BaSrZr2O6 [Amm2] was studied in SevenNet-l3i5+D3(BJ) (machine-learned potential), where its lowest zone-center optical phonon frequency (negative if imaginary) equals -32.65 cm-1.
Within PET-OMat-S+D3(BJ) (machine-learned potential), AsSbSTe2 [R3m] is found to have a lowest zone-center optical phonon frequency (negative if imaginary) of 46.83 cm-1.
ordered Mg0.5Zn0.5O [R-3m] (in the MgMnO2 lattice) was studied in GGA-PBE, where its lowest zone-center optical phonon frequency (negative if imaginary) equals 121.3 cm-1.
Within MACE-MPA-0 (machine-learned potential), Pb2SiC [Cm] is found to have a lowest zone-center optical phonon frequency (negative if imaginary) of 29.09 cm-1.
Within GGA-PBEsol, a 2D sheet of Sb4S3SeTe2 (uniaxially strained by +4% along a shortest lattice vector, transverse dimensions unchanged) is found to have a lowest zone-center optical phonon frequency (negative if imaginary) of -41.51 cm-1.
Within PET-OMat-S (machine-learned potential), La2VRuO6 [P4/mmm] (remark: not the ground state) is found to have a lowest zone-center optical phonon frequency (negative if imaginary) of -120.3 cm-1.
Within GGA-PBE, ordered Ga0.5Al0.5P [P-4m2] (+1% biaxial strain parallel to (001)) is found to have a lowest zone-center optical phonon frequency (negative if imaginary) of 95.51 cm-1.
Within PET-OMAD-S (machine-learned potential), SnGeSSe [R3m] is found to have a lowest zone-center optical phonon frequency (negative if imaginary) of 69.32 cm-1.